Simulation summary

Calculations on Heusler Ru2MnSi (Fm-3m) with RPBE yield a spin magnetic moment μS on the manganese atom of 3.02 Bohr magnetons.

In the lab, Br2Mn (P-3m1) shows an ordered moment of 5 μB (trigonal, for Mn, 1.35 K). Calculations on Br₂Mn (P3̄m1, trigonal) with rVV10 yield a spin magnetic moment μS on the manganese atom of 4.37 Bohr magnetons.

Measurements on BiMnO3 (monoclinic perovskite, C2) find an ordered moment of 3.2 μB (for Mn, 20 K, neutron powder diffraction). Calculations on monoclinic perovskite BiMnO₃ (C2/c, monoclinic) with vdW-DF-cx yield a spin magnetic moment μS on the manganese atom of 3.39 Bohr magnetons.